First-principles data

Os2HfB2 (space group Fddd, No. 70), spin polarization neglected
functional: r2SCAN
ΔE_f: -0.3 eV atom⁻¹

Ir3VTa2 (space group P63/mmc, No. 194)
functional: r2SCAN
maximum local moment m_max: 0.16 μB
saturation magnetisation μ_0M_s: 0.00 T
Fermi-level spin polarization magnitude: 0.0 %
FM stabilisation energy against the most favourable competing order: -5 meV per magnetic atom

ZrScTlS6 (space group C2/c, No. 15)
functional: HSE06
calculated E_g (direct): 1.90 eV

FeI3 (space group R-3c)
functional: r²SCAN+U
calculated density: 5.27 g/cm3
energy relative to the most stable decomposition products: 136 meV/atom

ordered Cs0.5Na0.5Cu3S2 (space group Cmcm, No. 63)
functional: r2SCAN
calculated E_g (direct): 0.74 eV

U9C3P2S4 (space group P31m, No. 157)
functional: r2SCAN
V/N: 20 A^3/atom

CrPt3O8 (space group P2/m, No. 10)
functional: r2SCAN
calculated density: 10.11 g/cm3
energy relative to the most stable decomposition products: 10 meV/atom
crystal binding energy relative to isolated atoms: 4.61 eV atom⁻¹
DOS(E_F): 0.40 per eV per atom

OsPb2Br6 (space group Fm-3m, No. 225)
functional: r²SCAN+rVV10
V/N: 27 A^3/atom